Compound; Space group; Case; Theory; Remark; Result
Ag₄Pt₇; C2/m; -; r2SCAN-L; -; D(E) averaged from about 0.4 eV below to about 0.4 eV above EF 0.749 states/eV per atom
Bi2Te3-type indium(III) telluride; -; -; rVV10; -; D(E) averaged from about 0.4 eV below to about 0.4 eV above EF 0.404 states/eV per atom
PdP2S6; C2; sheet, 2 layers; HSE06+D3; doubtful; electron effective mass 0.77 m0
SnCa₄P; P4/mmm; bismuth on the tin site, substitution level 1/4; HSE06; -; D(E) averaged from about 0.4 eV below to about 0.4 eV above EF 0.340 states/eV per atom
TiSiC₂; P3m1; (11-20) face, 6.5 Å slab; WC; -; E_vac − E_CBM 3.17 eV
InLaMgSr; P4mm; (110) face, 5.6 Å slab; r2SCAN+SOC; -; D(E) averaged from about 0.2 eV below to about 0.2 eV above EF 1.049 states/eV per atom
Au₄Co₄Ti₅Hf₃; Cm; -; PBEsol; -; "D(E) averaged from about 0.4 eV below to about 0.4 eV above EF 0.825 states/eV per atom; enthalpy of mixing ΔH_mix from the P21/m end members Hf₂CoAu and Ti₂CoAu 23.78 meV atom⁻¹"
In2TeSe; Cm; sheet, 2 layers; r2SCAN+D3(BJ); doubtful; valence band maximum below the vacuum level 5.40 eV
AlCuPtTi; F-43m; -; HSE06; -; D(E) averaged from about 0.4 eV below to about 0.4 eV above EF 0.247 states/eV per atom
InV₄Nb; F-43m; neutral missing indium atom, 24-atom host supercell; r2SCAN+rVV10; doubtful: the average over energy may be far from the value at the Fermi level itself, and can even change the other way; D(E) averaged from about 0.4 eV below to about 0.4 eV above EF 1.183 states/eV per atom
MgBa₂O₃; C2/c; (001) face, 18.7 Å slab; HSE06; -; specific surface energy 0.71 J m⁻²
NaAgF6; R-3; K substituting for Na, 1 in 4; r²SCAN; doubtful; substitutional energy -0.18 eV
ZnCuPdLa; R3m; aluminum on the zinc site, substitution level 1/8; HSE06; -; D(E) averaged from about 0.4 eV below to about 0.4 eV above EF 0.497 states/eV per atom
Ga₃PdCa₃Ge₂; P-62m; -; PBEsol; -; enthalpy of formation -0.67 eV atom⁻¹
Co₄Au₃NaO₈; Imm2; -; r²SCAN; -; volume 10.9 A^3/atom
Ga₂Hf; Cmmm; neutral hafnium on the gallium site (site 3 of 3), 36-atom host supercell; SCAN+rVV10; -; D(E) averaged from about 0.4 eV below to about 0.4 eV above EF 0.383 states/eV per atom
Ag₃Pd₂Mg₃; P-62m; cadmium on the magnesium site, substitution level 1/9; r2SCAN+rVV10; doubtful: it includes the strain energy of another functional's geometry; substitutional energy 0.35 eV
Y3InS; Cmcm; P substituting for S, 1 in 6; r²SCAN; -; substitutional energy 1.03 eV
ZrCu₂S₃; P2₁/m; sheet, 1L; MACE-MPA-0+D3(BJ) (machine-learned potential); -; cleavage energy Ecl 0.68 J m⁻²
AuHgNi₁₀; C2/m; -; HSE06; doubtful: the cell isn't fully relaxed; "D(E) averaged from about 0.4 eV below to about 0.4 eV above EF 0.315 states/eV per atom; spin polarization around the Fermi energy -27.23 %; highest spin magnetic moment among all atomic sites 1.011 μ_B; enthalpy of mixing ΔH_mix from the Cmmm end members Ni₅Au and Ni₅Hg -2.719 meV atom⁻¹"
Cd4MnS4Se; I-4; (100) surface, 4.6 Å film; PBEsol; -; E_vac − E_CBM 4.88 eV
Al₃CuFe₂; -; (110) film, roughly 8 Å in thickness, outermost Cu sites occupied by Au; r²SCAN; -; net magnetization 0.36 μB per atom
Au3Cu7; C2/m; -; PBEsol; -; Debye temperature (elastic) 276.6 K
AlAsSiS; P3m1; sheet, 3 layers; evGW0@r2SCAN; -; calculated band gap Eg 1.54 eV
ScPt6Zn; P4/mmm; Hg substituting for Zn, 1 in 4; PBEsol; -; substitutional energy 1.44 eV
Ga₃InSb₄; Pmm2; neutral missing antimony atom (next to 4 Ga), vs. pure elements, 32 atoms/cell; HSE06; doubtful: it includes the strain energy of another functional's geometry; defect formation enthalpy ΔHf 3.97 eV
Al₂ZnPtY; I4mm; neutral missing yttrium atom, vs. pure elements, 25 atoms/cell; HSE06; doubtful: it includes the strain energy of another functional's geometry; defect formation enthalpy ΔHf 4.19 eV
Ni₃Mo; P6₃/mmc; -; PBEsol; -; enthalpy of formation -0.06 eV atom⁻¹
Al₂Cu₃Y; Cmcm; lanthanum on the yttrium site, substitution level 1/4; PET-OMat-S (machine-learned potential); -; substitutional energy -0.12 eV
Sc3Ru2In3; P-62m; Cd substituting for In, 1 in 9; r²SCAN; -; D(E) averaged from about 0.4 eV below to about 0.4 eV above EF 0.653 states/eV per atom
Zn₃MgSi₄N₈; C2; -; HSE06; -; enthalpy of formation -1.00 eV atom⁻¹
Rh₄Sc₄Y₅; I4/m; -; r²SCAN; -; volume 22.8 A^3/atom